rhombohedral Re₃TaS₄Te₄ (R3m), As dopant on a S site (As_S) (next to 3 Re), substituted fraction x = 1/16 by HSE06 => substitution energy 1.12 eV
cubic Cu₂YMg (Fm3̄m), Ti dopant on an Y site (Ti_Y), substituted fraction x = 1/8 by BEEF-vdW (remark: doubtful: it includes the strain energy of another functional's geometry) => substitution energy 0.64 eV
rhombohedral Al₃Ag₅ (R3m), Ga dopant on an Al site (Ga_Al) (site 1 of 3), substituted fraction x = 1/12 by OFR2 (remark: doubtful: it includes the strain energy of another functional's geometry) => substitution energy 0.15 eV
orthorhombic CrSbSe₃ (Pnma), Hg dopant on a Sb site (Hg_Sb), substituted fraction x = 1/8 by rMS-RPBEl (remark: doubtful: it includes the strain energy of another functional's geometry) => substitution energy 1.26 eV
monoclinic PtSnO₄ (P2/m), Sb dopant on a Sn site (Sb_Sn), substituted fraction x = 1/4 by r²SCAN+rVV10 => substitution energy 1.41 eV
monoclinic InMgSr₃ (C2/c), Cd dopant on an In site (Cd_In), substituted fraction x = 1/6 by GGA-PBEsol => substitution energy 0.43 eV
Si (Ia-3), Pb substituting for Si, 1 in 64 by r²SCAN+rVV10 => substitution energy 1.23 eV
rhombohedral BiBaO₃, Au dopant on a Bi site (Au_Bi) (site 2 of 2), substituted fraction x = 1/6 by HSE06 => substitution energy 3.73 eV
TiMo3Se7Te (P1), Cl substituting for Se (site 3 of 7), 1 in 14 by rVV10 => substitution energy -0.16 eV
hexagonal Pd₃Fe (P6₃/mmc), Co dopant on a Fe site (Co_Fe), substituted fraction x = 1/6 by HSE06 (remark: doubtful: it includes the strain energy of another functional's geometry) => substitution energy 0.77 eV
MgZn3S4 (Cm), Ga substituting for Zn (site 1 of 3), 1 in 12 by vdW-DF-C09 (remark: doubtful: it includes the strain energy of another functional's geometry) => substitution energy 1.41 eV
trigonal Mg₂EuSb₂ (P3̄m1), Y dopant on a Eu site (Y_Eu), substituted fraction x = 1/6 by MACE-MPA-0 (machine-learned potential) => substitution energy 0.64 eV
L12 SnPd₃ (Pm3̄m), Ca dopant on a Pd site (Ca_Pd), substituted fraction x = 1/24 by r²SCAN (remark: doubtful) => substitution energy 0.08 eV
YSc2GaN4 (Pm), Mg substituting for Sc (site 2 of 2), 1 in 8 by AM05 (remark: doubtful: it includes the strain energy of another functional's geometry) => substitution energy 3.46 eV
rhombohedral Zr₃O (R3̄c), Se dopant on an O site (Se_O), substituted fraction x = 1/8 by r²SCAN => substitution energy 4.89 eV
tetragonal Sn₂AgPd₉ (P4/mmm), Co dopant on a Pd site (Co_Pd) (site 2 of 4), substituted fraction x = 1/18 by r²SCAN+rVV10 => substitution energy 0.84 eV